crystal  symmetry  system  functional  remark  highest Γ-point phonon frequency [cm-1]
Al3AsP2  P3m1  +0.75% [1-100] uniaxial strain  r²SCAN  without LO-TO splitting  443